[DFT (r2SCAN)] indium zinc oxide (amorphous, 1 In per 5 Zn), Zn atom (bonded to 4 O; 3.07 Å from the defect) at an O vacancy (charge 0; the missing O was bonded to 1 In and 3 Zn; nearest metals In at 2.1 Å, Zn at 2.2 Å, Zn at 2.5 Å, Zn at 2.7 Å and Zn at 3.1 Å) (remark: not checked against measurements; a learned potential made the glass; it may ionize in a larger cell; with the core hole its sign may differ): Zn 1s binding energy shift without final-state effects, relative to the Zn average in the defect-free film = 0.27 eV, initial-state zinc 1s core-electron binding energy minus that of the same atom without the defect = 0.02 eV
[DFT (r2SCAN)] gallium zinc oxide (amorphous, 1 Ga per 5 Zn), Zn atom (bonded to 5 O; 3.70 Å from the defect) at interstitial H (charge -1; as a hydroxyl; nearest metals Zn at 2.5 Å, Zn at 2.5 Å, Zn at 2.6 Å, Zn at 2.6 Å and Zn at 2.9 Å) (remark: not checked against measurements; a learned potential made the glass; it may ionize in a larger cell; metals trap two of the electrons, and in HSE06 such forms are almost never as stable as charge +1; includes a lasting rearrangement of the glass; without the cell's charged background, about 0.2 eV higher per unit of positive charge; with the core hole its sign may differ): Zn 1s binding energy shift without final-state effects, relative to the Zn average in the defect-free film = 0.06 eV, initial-state zinc 1s core-electron binding energy minus that of the same atom without the defect = 0.06 eV
[DFT (r2SCAN)] In-Ga-Zn oxide (amorphous, 2:3:1 metal atomic ratio), Zn atom (bonded to 4 O; 2.49 Å from the defect) at an O vacancy holding one H (charge -1; as H on metal; the missing O was bonded to 1 In, 2 Ga and 1 Zn; nearest metals Ga at 1.6 Å, Ga at 1.8 Å, Zn at 2.5 Å, In at 2.8 Å and Ga at 3.3 Å) (remark: not checked against measurements; a learned potential made the glass; metals trap two of the electrons, and in HSE06 such forms are almost never as stable as charge +1; without the cell's charged background, about 0.2 eV higher per unit of positive charge; with the core hole its sign may differ): Zn 1s binding energy shift without final-state effects, relative to the Zn average in the defect-free film = 0.73 eV, initial-state zinc 1s core-electron binding energy minus that of the same atom without the defect = 0.56 eV
[DFT (r2SCAN)] gallium zinc oxide (amorphous, 1 Ga per 1 Zn), Zn atom (neighbours O at 1.93, 1.99, 2.01 and 2.05 Å; nearest metal Zn at 3.16 Å; 2.34 Å from the defect) at interstitial H (charge +1; as a hydroxyl; nearest metals Zn at 2.3 Å, Ga at 2.6 Å, Ga at 2.6 Å, Zn at 2.6 Å and Zn at 2.7 Å) (remark: not checked against measurements; a learned potential made the glass; without the cell's charged background, about 0.2 eV higher per unit of positive charge; with the core hole its sign may differ): Zn 1s binding energy shift without final-state effects, relative to the Zn average in the defect-free film = 0.54 eV, initial-state zinc 1s core-electron binding energy minus that of the same atom without the defect = 0.52 eV
[DFT (r2SCAN)] indium zinc oxide (amorphous, 1 In per 1 Zn), Zn atom (with a share of the trapped electrons; neighbours O at 1.95, 1.98 and 2.05 Å; nearest metal In at 2.64 Å; 1.61 Å from the defect) at an O vacancy (charge 0; the missing O was bonded to 3 In and 1 Zn; nearest metals Zn at 1.6 Å, In at 2.0 Å, In at 2.0 Å, In at 2.9 Å and In at 3.1 Å) (remark: not checked against measurements; a learned potential made the glass; with the core hole its sign may differ): Zn 1s binding energy shift without final-state effects, relative to the Zn average in the defect-free film = 1.19 eV, initial-state zinc 1s core-electron binding energy minus that of the same atom without the defect = 0.99 eV
[DFT (r2SCAN)] gallium zinc oxide (amorphous, 1 Ga per 2 Zn), Zn atom (bonded to 4 O; 3.38 Å from the defect) at an O vacancy (charge 0; the missing O was bonded to 3 Ga and 1 Zn; nearest metals Ga at 1.6 Å, Ga at 1.7 Å, Ga at 2.1 Å, Zn at 2.4 Å and Ga at 3.1 Å) (remark: not checked against measurements; a learned potential made the glass; with the core hole its sign may differ): Zn 1s binding energy shift without final-state effects, relative to the Zn average in the defect-free film = -0.20 eV, initial-state zinc 1s core-electron binding energy minus that of the same atom without the defect = 0.12 eV
[DFT (r2SCAN)] In-Ga-Zn oxide (amorphous, 1:1:4 metal atomic ratio), Zn atom (bonded to 4 O; 3.51 Å from the defect) at interstitial H (charge -1; as a hydroxyl; nearest metals Zn at 2.5 Å, In at 2.6 Å, Zn at 2.9 Å, In at 2.9 Å and Zn at 3.4 Å) (remark: not checked against measurements; a learned potential made the glass; metals trap two of the electrons, and in HSE06 such forms are almost never as stable as charge +1; includes a lasting rearrangement of the glass; without the cell's charged background, about 0.2 eV higher per unit of positive charge; with the core hole its sign may differ): Zn 1s binding energy shift without final-state effects, relative to the Zn average in the defect-free film = 0.05 eV, initial-state zinc 1s core-electron binding energy minus that of the same atom without the defect = 0.05 eV